Simulation summary

formula  space group  system  functional  remark  result  observed
Zn2GeO4  R-3  at 300 K  DFT-r2SCAN  -  lattice thermal conductivity (κ_l) along [100] 3.7 W m⁻¹ K⁻¹; lattice thermal conductivity along [010] 3.7 W m⁻¹ K⁻¹; κ_L along c 7.0 W m⁻¹ K⁻¹  -
Y2(CN2)3  C2/m  at 300 K  DFT-r2SCAN  -  phonon thermal conductivity 9.5 W m⁻¹ K⁻¹; lattice contribution to thermal conductivity in the isotopically pure limit 9.5 W m⁻¹ K⁻¹; polycrystalline lattice thermal conductivity (100 nm grain size) 6.4 W m⁻¹ K⁻¹; lattice thermal diffusivity α_L 4.5 mm²/s; isochoric heat capacity Cv 2.11 MJ/(m³ K); anharmonic phonon line width in % of frequency (heat-capacity-weighted average) 1.5  -
HfCu2Te3  C2/m  at 300 K  DFT-r2SCAN  -  lattice thermal conductivity (κ_l) along [100] 2.1 W m⁻¹ K⁻¹; lattice thermal conductivity along [010] 3.5 W m⁻¹ K⁻¹; κ_L along c 1.6 W m⁻¹ K⁻¹  -
In2BaAs2  P2/m  at 300 K  r2SCAN+rVV10  -  lattice thermal conductivity (κ_l) along [100] 2.4 W m⁻¹ K⁻¹; lattice thermal conductivity along [010] 3.5 W m⁻¹ K⁻¹; κ_L along c 2.3 W m⁻¹ K⁻¹  -
CaMg5Se6  C2/m  at 300 K  DFT-r2SCAN  -  lattice thermal conductivity (κ_l) along [100] 4.0 W m⁻¹ K⁻¹; lattice thermal conductivity along [010] 2.9 W m⁻¹ K⁻¹; κ_L along c 3.9 W m⁻¹ K⁻¹  -
Co(IO3)2 (cobaltous iodate)  P2_1  at 600 K  DFT-r2SCAN  -  phonon thermal conductivity 1.3 W m⁻¹ K⁻¹; lattice contribution to thermal conductivity in the isotopically pure limit 1.3 W m⁻¹ K⁻¹; polycrystalline lattice thermal conductivity (100 nm grain size) 1.1 W m⁻¹ K⁻¹; lattice thermal diffusivity α_L 0.49 mm²/s; isochoric heat capacity Cv 2.61 MJ/(m³ K); anharmonic phonon line width in % of frequency (heat-capacity-weighted average) 6.0  -
CuNd2KS4  Cmcm  at 600 K  DFT-r2SCAN  -  phonon thermal conductivity 1.0 W m⁻¹ K⁻¹; lattice contribution to thermal conductivity in the isotopically pure limit 1.0 W m⁻¹ K⁻¹; polycrystalline lattice thermal conductivity (100 nm grain size) 0.87 W m⁻¹ K⁻¹; lattice thermal diffusivity α_L 0.63 mm²/s; isochoric heat capacity Cv 1.65 MJ/(m³ K); anharmonic phonon line width in % of frequency (heat-capacity-weighted average) 7.4  -
Ag2MnB2O6  R-3  at 300 K  r2SCAN+U  -  phonon thermal conductivity 3.0 W m⁻¹ K⁻¹; lattice contribution to thermal conductivity in the isotopically pure limit 3.0 W m⁻¹ K⁻¹; polycrystalline lattice thermal conductivity (100 nm grain size) 2.5 W m⁻¹ K⁻¹; lattice thermal diffusivity α_L 1.1 mm²/s; isochoric heat capacity Cv 2.65 MJ/(m³ K); anharmonic phonon line width in % of frequency (heat-capacity-weighted average) 2.4  -
InTeO3Cl  P2_1/c  at 300 K  r2SCAN+rVV10  -  lattice thermal conductivity (κ_l) along [100] 1.7 W m⁻¹ K⁻¹; lattice thermal conductivity along [010] 5.3 W m⁻¹ K⁻¹; κ_L along c 6.0 W m⁻¹ K⁻¹  -
Co2VScSb2  Pmn2_1  at 600 K  DFT-r2SCAN  -  lattice thermal conductivity (κ_l) along [100] 5.6 W m⁻¹ K⁻¹; lattice thermal conductivity along [010] 4.5 W m⁻¹ K⁻¹; κ_L along c 5.7 W m⁻¹ K⁻¹  -
Y2Se2S  Cmcm  at 600 K  DFT-r2SCAN  -  lattice thermal conductivity (κ_l) along [100] 1.7 W m⁻¹ K⁻¹; lattice thermal conductivity along [010] 1.2 W m⁻¹ K⁻¹; κ_L along c 0.99 W m⁻¹ K⁻¹  -
In3Y2LaTe6  C2/m  at 300 K  r2SCAN+rVV10  -  lattice thermal conductivity (κ_l) along [100] 1.1 W m⁻¹ K⁻¹; lattice thermal conductivity along [010] 1.1 W m⁻¹ K⁻¹; κ_L along c 0.85 W m⁻¹ K⁻¹  -
half-Heusler LiCdAs  F-43m  at 300 K  DFT-r2SCAN  -  phonon thermal conductivity 7.6 W m⁻¹ K⁻¹; lattice contribution to thermal conductivity in the isotopically pure limit 7.8 W m⁻¹ K⁻¹; polycrystalline lattice thermal conductivity (100 nm grain size) 2.8 W m⁻¹ K⁻¹; lattice thermal diffusivity α_L 4.0 mm²/s; isochoric heat capacity Cv 1.88 MJ/(m³ K); anharmonic phonon line width in % of frequency (heat-capacity-weighted average) 3.0  -
TiSb3S8  R-3m  at 300 K  r2SCAN+rVV10  metallic, and in good metals electrons carry most of the heat; the lattice part leaves out scattering by electrons, so may be too high  phonon thermal conductivity 5.4 W m⁻¹ K⁻¹; lattice contribution to thermal conductivity in the isotopically pure limit 5.4 W m⁻¹ K⁻¹; polycrystalline lattice thermal conductivity (100 nm grain size) 3.1 W m⁻¹ K⁻¹; lattice thermal diffusivity α_L 3.2 mm²/s; isochoric heat capacity Cv 1.67 MJ/(m³ K); anharmonic phonon line width in % of frequency (heat-capacity-weighted average) 3.1  -
RuLaCa2O6  Pc  at 600 K  DFT-r2SCAN  -  phonon thermal conductivity 1.4 W m⁻¹ K⁻¹; lattice contribution to thermal conductivity in the isotopically pure limit 1.4 W m⁻¹ K⁻¹; polycrystalline lattice thermal conductivity (100 nm grain size) 1.3 W m⁻¹ K⁻¹; lattice thermal diffusivity α_L 0.47 mm²/s; isochoric heat capacity Cv 2.95 MJ/(m³ K); anharmonic phonon line width in % of frequency (heat-capacity-weighted average) 7.3  -
BiRuSe  P21/c  at 600 K  DFT-r2SCAN  -  phonon thermal conductivity 5.5 W m⁻¹ K⁻¹; lattice contribution to thermal conductivity in the isotopically pure limit 5.5 W m⁻¹ K⁻¹; polycrystalline lattice thermal conductivity (100 nm grain size) 3.2 W m⁻¹ K⁻¹; lattice thermal diffusivity α_L 2.9 mm²/s; isochoric heat capacity Cv 1.92 MJ/(m³ K); anharmonic phonon line width in % of frequency (heat-capacity-weighted average) 0.97  -
Ni5O6  C2/m  at 600 K  r2SCAN+U  -  phonon thermal conductivity 5.6 W m⁻¹ K⁻¹; lattice contribution to thermal conductivity in the isotopically pure limit 5.6 W m⁻¹ K⁻¹; polycrystalline lattice thermal conductivity (100 nm grain size) 4.3 W m⁻¹ K⁻¹; lattice thermal diffusivity α_L 1.4 mm²/s; isochoric heat capacity Cv 4.03 MJ/(m³ K); anharmonic phonon line width in % of frequency (heat-capacity-weighted average) 3.5  -
ZrLaSbO6  P312  at 300 K  DFT-r2SCAN  -  phonon thermal conductivity 5.3 W m⁻¹ K⁻¹; lattice contribution to thermal conductivity in the isotopically pure limit 5.3 W m⁻¹ K⁻¹; polycrystalline lattice thermal conductivity (100 nm grain size) 3.9 W m⁻¹ K⁻¹; lattice thermal diffusivity α_L 2.4 mm²/s; isochoric heat capacity Cv 2.20 MJ/(m³ K); anharmonic phonon line width in % of frequency (heat-capacity-weighted average) 1.6  -
SrNb8O14  Pbam  at 600 K  DFT-r2SCAN  -  lattice thermal conductivity (κ_l) along [100] 1.6 W m⁻¹ K⁻¹; lattice thermal conductivity along [010] 1.7 W m⁻¹ K⁻¹; κ_L along c 2.7 W m⁻¹ K⁻¹  -
MgAsS3  C2/m  at 300 K  r2SCAN+rVV10  -  lattice thermal conductivity (κ_l) along [100] 9.6 W m⁻¹ K⁻¹; lattice thermal conductivity along [010] 8.8 W m⁻¹ K⁻¹; κ_L along c 2.8 W m⁻¹ K⁻¹  -
AgSbTeO6  P-31c  at 600 K  DFT-r2SCAN  -  lattice thermal conductivity (κ_l) along [100] 2.7 W m⁻¹ K⁻¹; lattice thermal conductivity along [010] 2.7 W m⁻¹ K⁻¹; κ_L along c 0.58 W m⁻¹ K⁻¹  -
wurtzite cadmium(II) selenide  -  at 300 K  r2SCAN+rVV10  -  lattice thermal conductivity (κ_l) along [100] 5.1 W m⁻¹ K⁻¹; lattice thermal conductivity along [010] 5.1 W m⁻¹ K⁻¹; κ_L along c 5.6 W m⁻¹ K⁻¹  thermal conductivity = 6.2 W/(m K) (hexagonal, point group 6mm, single crystal, in the basal plane, 293 K), thermal conductivity = 6.9 W/(m K) (hexagonal, point group 6mm, single crystal, along c, 293 K)
CaCu2O4  Pmna  at 300 K  DFT-r2SCAN  -  lattice thermal conductivity (κ_l) along [100] 13 W m⁻¹ K⁻¹; lattice thermal conductivity along [010] 4.6 W m⁻¹ K⁻¹; κ_L along c 9.2 W m⁻¹ K⁻¹  -
YI3  R-3  at 300 K  r2SCAN+rVV10  -  phonon thermal conductivity 0.76 W m⁻¹ K⁻¹; lattice contribution to thermal conductivity in the isotopically pure limit 0.76 W m⁻¹ K⁻¹; polycrystalline lattice thermal conductivity (100 nm grain size) 0.63 W m⁻¹ K⁻¹; lattice thermal diffusivity α_L 0.79 mm²/s; isochoric heat capacity Cv 0.96 MJ/(m³ K); anharmonic phonon line width in % of frequency (heat-capacity-weighted average) 2.5  -